crystal, space group, system, functional, remark, result
InP, "F-43m, #216", "ordered substitutional alloy with As occupying 1/8 of the P sites, In8P7As (F-43m), uncharged cell, pure shear stress on (111) along [11-2], other stresses zero", HSE06 on r2SCAN geometries, on a coarse k-mesh that may miss the band edges, HOMO–LUMO gap at the maximum r2SCAN stress (zero if the dopant introduces carriers) 0.02 eV
CdSe, F-43m, "in tension along [110], other stresses relaxed", r²SCAN, on a k-mesh that may miss the band edges, theoretical bandgap under a tensile strain of 12.5% 0.80 eV; theoretical bandgap under a tensile strain of 15% 0.79 eV; theoretical bandgap under a tensile strain of 17.5% 0.78 eV; theoretical bandgap under a tensile strain of 20% 0.76 eV; theoretical bandgap under a tensile strain of 22.5% 0.75 eV
Ge, Fd-3m, "ordered alloy with Si on 1 of 16 Ge sites, neutral Ge15Si cell of symmetry F-43m, in shear on (111) along [11-2], other stresses relaxed", HSE06 on r2SCAN geometries, on a coarse k-mesh that may miss the band edges, HOMO–LUMO gap at the maximum r2SCAN stress (zero if the dopant introduces carriers) 0.00 eV